{"compound": "NiPd2", "space_group": "No. 139", "system": "spins alternating (101) planes", "method": "r2SCAN", "remark": "doubtful: the cells may differ in a second way, such as a distortion that only some of them made, so their differences needn't come from the stated change", "N(E) within ~0.4 eV of E_F [states/eV per atom]": 0.974, "largest on-site spin moment [μB]": 1.110, "E − E(FM start) [meV per Ni atom]": 74.52}
{"compound": "V5Ge3", "space_group": "No. 193", "system": "+1% uniaxial strain along [1-100]", "method": "PBEsol", "N(E) within ~0.4 eV of E_F [states/eV per atom]": 0.971, "spin polarisation near the Fermi level [%]": 1.81, "largest on-site spin moment [μB]": 0.437, "energy relative to the unstrained structure [meV atom⁻¹]": 0.193, "uniaxial normal stress (compression negative) [GPa]": 1.107}
{"compound": "SnMo3S6Te2", "space_group": "P3m1", "method": "LDA (VWN)", "N(E) within ~0.4 eV of E_F [states/eV per atom]": 0.117}
{"compound": "BiAg8Ca2Sb", "space_group": "No. 115", "method": "HISS", "N(E) within ~0.4 eV of E_F [states/eV per atom]": 0.304}
{"compound": "MoNb4Si3C8", "space_group": "No. 156", "system": "-0.8% biaxial strain in the (0001) plane", "method": "r2SCAN", "N(E) within ~0.4 eV of E_F [states/eV per atom]": 0.436, "energy relative to the unstrained structure [meV atom⁻¹]": 2.057, "mean biaxial stress (tension positive) [GPa]": -3.106}
{"compound": "Co2YSi2", "space_group": "No. 139", "method": "PBEsol", "N(E) within ~0.4 eV of E_F [states/eV per atom]": 0.610}
{"compound": "SnIn3Sc3Se8", "space_group": "No. 166", "system": "at 4 GPa", "method": "PBEsol", "N(E) within ~0.4 eV of E_F [states/eV per atom]": 0.281}
{"compound": "Y5O7", "space_group": "C2/m", "method": "r2SCAN+SOC", "N(E) within ~0.4 eV of E_F [states/eV per atom]": 0.124}